DFT results

| compound | space group | case | theory | remark | magnetic moment [μB/atom] |
|---|---|---|---|---|---|
| Mn$_2$FeAsO$_7$ | Cm, #8 | - | PBE+U | - | 1.18 |
| IrCo | R-3m | -0.8% uniaxial strain along [11-20] | AM05 | not the ground state | 0.71 |
| NiMo | Pm$\bar{3}$m, #221 | in the NiFe lattice | DFT (PBE) | - | 0.00 |
| Na$_{11}$Li$_3$Co$_2$O$_9$ | P3, #143 | - | PBE+U | - | 0.24 |
| CoAg | Pmmn, #59 | - | DFT (PBE) | - | 0.86 |
| Ba2CoGaO5 | Ima2 | - | r2SCAN meta-GGA | - | 0.38 |
| La$_5$NiSb$_3$O$_{16}$ | P$\bar{1}$, #2 | - | PBE+U | - | 0.08 |
| Fe2OSe | R-3m | - | vdW-DF | not the ground state | 1.82 |